DFT results

BaCa<sub>2</sub>Pt<sub>2</sub> (I4/mmm) by r2SCAN meta-GGA -> Ba 5d partial density of states at the Fermi level per eV per Ba atom 0.44, Ca 3d partial density of states at the Fermi level per eV per Ca atom 0.51, Pt 5d partial density of states at the Fermi level per eV per Pt atom 0.14